Calculated properties

[DFT-r2SCAN] AuTh2Nb3O12 in C2/c: formation energy from the elements = -3.03 eV atom⁻¹
[DFT-HSE06] Sc2GaAlO6 in #14: calculated direct band gap = 6.71 eV